DFT results

Crystal	Case	Method	Remark	Result
aminated monoclinic HfO2(001) slab with 3.8 NH2 and 3.8 OH per nm², both in bridge sites	surface N atom (bonded to 2 H, and to W of the adsorbate; 3.4 Å above the adsorbate-free surface's top heavy atom) beside reacted WF6 (split into F5H2NW (with NH2 from the slab, on Hf and O) and F (on Hf)), surface coverage 0.95 nm⁻²	r2SCAN+rVV10	the surface is metastable, as it has a lower form; other products may be lower	bond length N-H 1.01 Å; bond length N-W (to the adsorbate) 1.94 Å
hydrolytic cleavage of the silicon–nitrogen bond of the SiCN model compound Si(OH)3-NHSi(CH3)3 facilitated by aqueous H3PO4	3 additional explicit water molecules, 1 M etchant, associative mechanism	r2SCAN-D4/SMD//B3LYP-D4	this method missed its lab check; ωB97M-V's Si-N barriers are far below those from measured etch rates	Gibbs energy barrier at 25 °C (largest rise from the reactants or any minimum reached first) 35.8 kJ/mol; log10 of the Eyring rate per bond in s⁻¹ (25 °C, 1 mol/L of etchant) 6.5
a-TiSi2O6	reaction Si-O + H2O → Si-OH + H-O of one molecule with one Si-O bond, reactant state with the molecule adjacent to one representative 1.61 Å bond, target Si linked to 4 O, leaving-group O linked to 1 Si and 1 Ti at 139° to that bond	r2SCAN+rVV10	a learned potential made the glass; other bonds change too	Bader charge of the attacked Si 3.27 e; Bader charge of the leaving O -1.39 e; Bader charge of the molecule's O -1.24 e; Bader charge of the transferred H 0.63 e
the gas-phase oxidative addition Ru(C6H6) + HBr → RuH(C6H6)Br	-	ωB97X-V	-	Hirshfeld charge on the Ru in the first reactant 0.20 e
amorphous indium gallium oxide with an atomic In:Ga ratio of 1:2	Ga atom (bonded to 5 O; 2.52 Å from the defect) at an O vacancy (charge +2; the missing O was bonded to 3 In and 1 Ga; nearest metals In at 2.3 Å, In at 2.3 Å, Ga at 2.5 Å, In at 2.9 Å and Ga at 3.6 Å)	DFT (r2SCAN)	such values missed their lab check; a learned potential made the glass; includes a lasting rearrangement of the glass; the sign means little, as η is near 1	quadrupole coupling C_Q of ⁷¹Ga -11.1 MHz; field-gradient asymmetry η 1
combined attack of HF and H3O⁺ on a Ge(OGeH3)(OH)2-OGeH3 cluster representing GeO2 with Ge–O bond rupture in aqueous medium	extra explicit H2O: 3, etchant: 1 mol/L, preassociated, mechanism: associative, path: alternative to lowest found	r2SCAN-D4/SMD//B3LYP-D4	this method missed its lab check	Gibbs energy barrier at 25 °C (largest rise from the reactants or any minimum reached first) 25.7 kJ/mol
atomic fluorine on Cu(100)	fluorine in the energetically favored site, area density 1.7 nm⁻²	rev-vdW-DF2	has an imaginary mode, so a lower structure may lie near	height of F above the clean surface's top atoms 1.53 Å; distance from F to the nearest Cu 1.97 Å; Bader charge of F -0.69 e
adsorbate-free Pd(111)	C atom (bonded to 2 H, C and S) of intact adsorbed EtSH, surface coverage 0.95 nm⁻²	r2SCAN on r2SCAN+rVV10 geometries	-	Bader charge of C (ground state) -0.09 e; Bader charge of C (with the core hole, counting its charge) -1.08 e; adsorbate's gain of Bader electrons with the core hole (which overstates the charge transfer) 0.63